{"compound": "monoclinic Nb2TeSe3I4", "space_group": "Cm, no. 8", "system": "H_i defect", "method": "the study of a defect (r²SCAN+rVV10, against HSE06's band edges)", "formation energy of interstitial H⁺ at the valence-band top [eV]": 1.23, "defect's formation energy in mid-gap, under the growth that favours it [eV]": 1.84}
{"compound": "rock-salt zinc(II) sulfide", "method": "G₀W₀@r²SCAN", "computed excess of the least direct gap over the band gap by G0W0, before the exciton [eV]": 2.63}
{"compound": "tetragonal Mo8Si15As", "space_group": "P4mm, no. 99", "system": "single arsenic impurity atom", "method": "DFT-LDA", "heat of solution of the dopant [eV]": 0.19, "heat of solution of the dopant at saturation [eV]": 0.54, "change of volume by one atom of the dopant [Å³]": 2.5}
{"compound": "Sc4MgCl", "space_group": "P-6m2", "method": "r²SCAN+rVV10", "formation energy [eV per atom]": -0.5}
{"compound": "tetragonal Ba7Ru8O32", "space_group": "P-4, no. 81", "method": "r²SCAN", "formation energy [eV per atom]": -1.7}
{"compound": "Cs3Sc8Th3Se16", "space_group": "P3m1", "method": "GGA-PBEsol", "density [g/cm³]": 5.70, "energy above competing phases [meV/atom]": 37, "states at Fermi level [per eV per atom]": 0.43}
{"compound": "rhombohedral ZnAlON", "space_group": "R32, no. 155", "method": "r²SCAN", "volume [Å³ per atom]": 13}
{"compound": "orthorhombic niobium digermanide (NbGe2)", "space_group": "Fddd, no. 70", "method": "r²SCAN", "magnetic moment [μB per atom]": 0.0}
{"compound": "tetragonal CaCu2O4", "space_group": "I41/a, no. 88", "method": "HSE", "computed band gap [eV]": 2.3}
{"compound": "tetragonal Zr3SiO8", "space_group": "I-42m, no. 121", "system": "Nb_Zr defect", "method": "the study of a defect in HSE06 (on r²SCAN's structures)", "defect's acceptor level by HSE06, above the valence-band top [eV]": 4.37, "defect's deepest level by HSE06, from the nearer band edge [eV]": 1.94, "dopant donor level below the conduction-band bottom, by HSE06 [eV]": 1.94}
{"compound": "Zr8O2N3", "space_group": "C2/m", "method": "r²SCAN", "bulk modulus [GPa]": 186}
{"compound": "monoclinic CuGaTeS (0 1 0)", "space_group": "Cc, no. 9", "method": "r²SCAN+rVV10", "surface energy [J/m²]": 0.5}
{"compound": "triclinic Ag23PbHgO4(PO4)7 (1 -1 1)", "space_group": "P1, no. 1", "method": "r²SCAN", "remark": "may be polar", "surface energy [J/m²]": 0.5}
{"compound": "rhombohedral Hf12C8Sb8Te", "space_group": "R-3m, no. 166", "method": "r²SCAN", "volume [Å³ per atom]": 21}
{"compound": "rhombohedral SrCaN (0001)", "space_group": "R-3m, no. 166", "method": "r²SCAN+rVV10", "work function [eV]": 3.4}
{"compound": "tetragonal IrPt4Cu9Ga2", "space_group": "P4/mmm, no. 123", "method": "r²SCAN+rVV10", "magnetic moment [μB per atom]": 0.0}
{"compound": "bridgmanite (magnesium metasilicate)", "method": "r²SCAN", "formation energy [eV per atom]": -2.9, "observed": "formation enthalpy -1445.1 kJ/mol (perovskite (orthorhombic), 298 K)"}
{"compound": "Sr15LaTa7TcO24N8", "space_group": "P1", "method": "r²SCAN", "volume [Å³ per atom]": 15}
{"compound": "hexagonal Ni2Pt2B", "space_group": "P63/mmc, no. 194", "method": "r²SCAN", "remark": "the magnetic order is undecided", "magnetic moment [μB per atom]": 0.1}
{"compound": "yttrium hafnate pyrochlore (2 1 1)", "method": "r²SCAN", "surface energy [J/m²]": 1.9}
{"compound": "tetragonal WCrSn (0 0 1)", "space_group": "P4/nmm, no. 129", "method": "r²SCAN", "work function [eV]": 4.4}
{"compound": "tetragonal La4Cu4O4SeS3", "space_group": "P4mm, no. 99", "method": "r²SCAN", "shear modulus [GPa]": 43, "Young's modulus [GPa]": 110}
{"compound": "cubic ordered Ba0.5Ca0.5Bi3", "space_group": "Fm-3m, no. 225", "method": "r²SCAN", "density [g/cm³]": 9.16, "energy above competing phases [meV/atom]": 89, "cohesive energy [eV/atom]": 2.67, "states at Fermi level [per eV per atom]": 0.49}
{"compound": "orthorhombic Cs2NiPt3Ge4", "space_group": "C222, no. 21", "method": "GGA-PBEsol", "volume [Å³ per atom]": 24}
{"compound": "HoAsO4", "space_group": "I41/amd", "method": "r²SCAN+rVV10", "density [g/cm³]": 6.59, "energy above competing phases [meV/atom]": 9}
{"compound": "V5Al2C3", "space_group": "R-3m", "method": "r²SCAN", "density [g/cm³]": 5.09, "energy above competing phases [meV/atom]": 3, "cohesive energy [eV/atom]": 5.93, "states at Fermi level [per eV per atom]": 0.50}
{"compound": "tetragonal Ta4Co6Rh5Ir", "space_group": "I-4m2, no. 119", "method": "r²SCAN", "largest atomic moment [μB]": 1.43, "magnetisation [T]": 0.33, "size of the spin polarisation at Fermi level [%]": 37, "lead of parallel spins over the best other order [meV per magnetic atom]": 9}
{"compound": "Sc2SiAs", "space_group": "Cmcm", "system": "(010) surface", "method": "r²SCAN+rVV10", "surface energy [J/m²]": 1.0}
{"compound": "orthorhombic ScTi4N6", "space_group": "Cmcm, no. 63", "system": "v_N^{×} defect", "method": "r²SCAN", "change of the net moment by a vacancy [μB]": 0.00}
{"compound": "tetragonal Hf5Si4 (1 1 0)", "space_group": "P41212, no. 92", "method": "r²SCAN", "surface energy [J/m²]": 2.0}
{"compound": "tetragonal AcRuGe", "space_group": "P4/nmm, no. 129", "method": "r²SCAN", "formation energy [eV per atom]": -0.7}
{"compound": "orthorhombic In6As2Se5S", "space_group": "Pmm2, no. 25", "method": "a search for surface states (r²SCAN+rVV10)", "computed part of the gap that surface states fill [eV]": 0.00, "computed reach of filled surface states into the gap [eV]": 0.00, "computed reach of empty surface states into the gap [eV]": 0.00}